DFT results

[r2SCAN+U+rVV10] CrRe2O8 (space group C2/m, No. 12): field gradient Vzz (Cr) = -5.24 ×10²¹ V/m², field gradient's asymmetry (Cr) = 0.13, quadrupole coupling size (Cr) = 19.0 MHz, highest NQR line (Cr) = 9.53 MHz, field gradient Vzz (Re) = 18.8 ×10²¹ V/m², field gradient's asymmetry (Re) = 0.84
[r2SCAN meta-GGA] Cu2Cr3TaS8 (space group Pmna, No. 53): volume = 18 Å³ per atom
[r2SCAN meta-GGA] Ba2FeScAsO3 (space group P4/nmm): formation energy = -2.5 eV per atom
[r2SCAN+U] KAg2NpBr8 (space group P-1, No. 2): band centre from the Fermi level (filled shells, Np 5f) = -1.72 eV, electrons per atom (filled shells, Br 4p) = 5.4, band centre from the Fermi level (filled shells, Br 4p) = -2.16 eV